First-principles data

According to r2SCAN, K2Cs (space group P63/mmc) has a density of 1.29 g/cm³, an energy above competing phases of 18 meV/atom, a cohesive energy of 0.78 eV/atom and a states at Fermi level of 0.93 per eV per atom.
According to r2SCAN, Ra2AuTl (space group Pmma) has a density of 8.85 g/cm³, a cohesive energy of 2.65 eV/atom and a states at Fermi level of 0.607 per eV per atom.
According to r2SCAN, Cd9Mg8K2 (space group R-3m) has a density of 4.62 g/cm³, an energy above competing phases of 22 meV/atom, a cohesive energy of 1.39 eV/atom and a states at Fermi level of 0.34 per eV per atom.
At the PBEsol level, AlCoTh (space group C2/m) shows a density of 9.26 g/cm³ and a states at Fermi level of 0.49 per eV per atom.
At the r2SCAN level, RbPdH3 (space group I4/mcm) shows a density of 4.52 g/cm³, an energy above competing phases of 102 meV/atom and a cohesive energy of 2.54 eV/atom.
At the r2SCAN level, FeLi4O5 (space group I4/m) shows a density of 3.33 g/cm³ and a cohesive energy of 4.18 eV/atom.
At the r2SCAN level, AlNaSi2S6 (space group Cc) shows a density of 2.13 g/cm³, an energy above competing phases of 8 meV/atom and a cohesive energy of 4.20 eV/atom.
According to r2SCAN, CuP2 (space group Pa-3) has a density of 4.63 g/cm³, an energy above competing phases of 261 meV/atom, a cohesive energy of 3.46 eV/atom and a states at Fermi level of 0.47 per eV per atom. Experiment gives CuP2 (phase not stated) a density of 4.2 g/cm³ (monoclinic crystals).
At the PBEsol level, IrCa2H4 (space group I4/mmm) shows a density of 5.15 g/cm³ and a states at Fermi level of 0.31 per eV per atom.
At the r2SCAN level, BaTeS2 (space group P-421m) shows a density of 4.94 g/cm³, an energy above competing phases of 10 meV/atom and a cohesive energy of 3.82 eV/atom.
At the r2SCAN level, NaRh2P2 (space group I4/mmm) shows a density of 5.45 g/cm³, an energy above competing phases of 26 meV/atom, a cohesive energy of 4.50 eV/atom and a states at Fermi level of 0.28 per eV per atom.
According to optB86b-vdW, pilsenite (Bi4Te3) (space group R-3m) has a density of 8.39 g/cm³, an energy above competing phases of -17 meV/atom and a states at Fermi level of 0.02 per eV per atom. Measurements on it find a density of 8.45 g/cm³ (pilsenite).
According to r2SCAN, SnBaP (space group P4/nmm) has a density of 4.86 g/cm³, an energy above competing phases of 27 meV/atom, a cohesive energy of 3.76 eV/atom and a states at Fermi level of 0.35 per eV per atom.
At the r2SCAN level, Cu6MgPr2 (space group C2/m) shows a density of 7.42 g/cm³, an energy above competing phases of 74 meV/atom and a states at Fermi level of 0.43 per eV per atom.
According to r2SCAN, spinel Sc2MgTe4 has a density of 4.67 g/cm³, an energy above competing phases of 4 meV/atom and a cohesive energy of 4.02 eV/atom.
At the r2SCAN level, pseudowollastonite (CaSiO3) (space group C2/c) shows a density of 2.92 g/cm³, an energy above competing phases of 17 meV/atom and a cohesive energy of 6.31 eV/atom. In the lab, CaSiO3 (wollastonite, P-1) shows a density of 2.909 g/cm³ (at STP).